Calculated properties

With HISS, we obtain for ordered In0.8Ga0.2Te (100) in #71 (d_slab = 8.6 Å) (remark: doubtful: it includes the strain energy of another functional's geometry) a γ_surf of 0.3 J/m2. With TPSS, we obtain for rock-salt RaO (remark: doubtful: it includes the strain energy of another functional's geometry) a formation enthalpy of -2.4 eV/atom. Calculations on NiGa7Co8 in #65 (intermediate pair) with DFT-r2SCAN yield a d_min(Ni–Ni) of 4.000 Å. With MACE-MPA-0 (machine-learned potential), we obtain for the (0001) surface of Ti2Pt3Zn2 in R-3m (13.2 Å film) a γ_surf of 0.9 J/m2.